Simulation summary

HgZn4S3Se2 (space group Imm2)
functional: PBEsol
remark: without LO-TO splitting
top zone-centre optical mode: 306 cm-1

Bi1 Br6 Cs1 Li2 (space group R-3, no. 148)
functional: PBEsol
remark: without LO-TO splitting
top zone-centre optical mode: 256 cm-1

InGaBi2 (space group I-42d)
functional: PBEsol
remark: without LO-TO splitting
top zone-centre optical mode: 177 cm-1

P1 Rh3 Y1 (space group I4mm, no. 107)
functional: PBEsol
remark: without LO-TO splitting
top zone-centre optical mode: 470 cm-1

Ti4MnIr (space group P4/mmm)
functional: PBEsol
remark: without LO-TO splitting
top zone-centre optical mode: 321 cm-1

CaLa2Te3 (space group P-3m1)
functional: PBEsol
remark: without LO-TO splitting
top zone-centre optical mode: 170 cm-1

LaYO4 (space group Cm)
functional: PBEsol
remark: without LO-TO splitting
top zone-centre optical mode: 840 cm-1

Hf1 N4 Ti2 Zr1 (space group P4mm, no. 99)
functional: PET-MAD-S 1.6 (machine-learned potential)
remark: without LO-TO splitting
top zone-centre optical mode: 590 cm-1

Y8RuCu2 (space group C2/m)
functional: PBEsol
remark: without LO-TO splitting
top zone-centre optical mode: 186 cm-1

Ir4 Ni1 (space group I4/m, no. 87)
functional: PET-OMat-S (machine-learned potential)
remark: without LO-TO splitting
top zone-centre optical mode: 200 cm-1

Au1 Co1 In3 (space group P3m1, no. 156)
functional: PET-OMat-S (machine-learned potential)
remark: without LO-TO splitting
top zone-centre optical mode: 180 cm-1

La2RuCo3 (space group P63/mmc)
functional: PET-OMat-S (machine-learned potential)
remark: without LO-TO splitting
top zone-centre optical mode: 179 cm-1